Calculated properties

| compound | symmetry | case | method | remark | calculated smallest direct gap [eV] |
|---|---|---|---|---|---|
| monoclinic Br₂NbO | C2 | nanosheet, 2 layers | HSE06+D3 | - | 2.129 |
| orthorhombic tungsten titanium oxide WTiO₄ | P2₁2₁2 | (010) surface plane, 9.9 Å film | HSE06 | - | 1.388 |
| hexagonal potassium lithium sulfide KLiS | P6₃/mmc | (11-20) surface plane, 6.2 Å film | LDA | - | 2.064 |
| monoclinic ordered CdS₀.₇₅Se₀.₂₅ | C2/m | (010) surface plane, 9.6 Å film | HSE06 | doubtful | 0.338 |
| tetragonal BPSe₄ | I-4 | (100) surface plane, 11.2 Å film | PBEsol | - | 1.091 |
| MgCdZnTe3 | - | (010) film, about 9 Å thick (on the ordered crystal's own axes), with S for the outermost Te | HISS | - | 2.683 |
| monoclinic magnesium tin oxide MgSn₃O₄ | C2/m | nanosheet, 1 layer | r²SCAN+D3(BJ) | - | 2.629 |
| Mg2Al2Se5 | P-3m1 | sheet, 2 layers | HSE12s | - | 2.311 |